DFT results

* gas-phase reaction Ti(N(CH3)2)4 + SiH(NH2)3 → TiH(N(CH3)2)3 + Si(NH2)3(N(CH3)2), second reactant: a molecular model of a hydride on nitride; surface modeled: silicon nitride: r2SCAN-D4//ωB97X-D3(BJ) (remark: not checked against measurements) ΔH‡ (298 K, singlet path, vs. separated reactants) 52.8 kJ mol⁻¹
* CpH adsorbed on Ni/Si-terminated NiSi(010) (axes b < a < c): detailed balance with unit sticking on r2SCAN+rVV10//rev-vdW-DF2 (remark: the same calculation in rev-vdW-DF2 missed its lab check on binding energies) log10 of the desorption rate constant in s⁻¹ at 200 °C -9.6, log10 of the desorption rate constant in s⁻¹ at 300 °C -4.6, log10 of the desorption rate constant in s⁻¹ at 400 °C -1.2
* clean C54-TiSi2(001), reaction MoCl5 → MoCl4* + Cl* at a full inhibitor layer of acetylacetone (enol) (bound by Hacac → C5H7O2* + H*; 2.6 per nm²), less one molecule per cell,, surface cell area 1.57 nm², p = 10 Pa: transition-state theory on rev-vdW-DF2//r2SCAN+rVV10 (remark: not checked against measurements; from a constrained structure, not a true saddle; the inhibitors move aside, over an unknown barrier; the slab has a lower form; with estimated vibrations) Arrhenius Ea of the reaction from the adsorbed state at 400 °C 0.30 eV, log10 of the forward rate constant from the adsorbed state (s⁻¹) at 400 °C 11.0, log10 of the forward rate per site in s⁻¹ at 400 °C, ignoring the reverse reaction 4.1
* N on O's site in amorphous In-Ga-Zn oxide (In:Ga:Zn = 4:2:3), at an O site originally bonded to Ga at 1.80 Å, Zn at 1.89 Å, In at 2.14 Å, Fermi level at the conduction band minimum, against ½N2 and ½O2: HSE06 hybrid DFT (remark: a learned potential made the glass; not checked against measurements, and a related check on crystals missed; a single hole may be bound too weakly; one site in one model) defect formation energy E^f[X^q] for q = 0 4.89 eV